Calculations on an O atom (bonded to 3 In; 3.57 Å from the defect) at an O vacancy holding one H (charge -1; as H on metal; the missing O was bonded to 2 In and 1 Ga; nearest metals In at 2.0 Å, In at 2.3 Å, Ga at 2.4 Å, Ga at 3.0 Å and Zn at 3.5 Å) in amorphous In-Ga-Zn oxide (In:Ga:Zn = 3:1:2) with DFT-r2SCAN (remark: such values missed their lab check; a learned potential made the glass; metals trap two of the electrons, and in HSE06 such forms are almost never as stable as charge +1) yield a ¹⁷O quadrupolar coupling constant C_Q of 5.80 MHz and a ηQ of 0.32.